DFT results

Formula; System; Method; Remark; ⟨ICOHP⟩ of S–Y bonds, added S bound to 3 Y [eV]; ICOBI bond index of the S–Y bonds, averaged over added S with Y coordination number 3
bixbyite Y₂O₃(111) − 1.5 O/nm² + 1.5 S/nm² (exchange on the bare surface); 1.94 nm² cell; r2SCAN+rVV10; from a provisional projection; -3.61; 0.65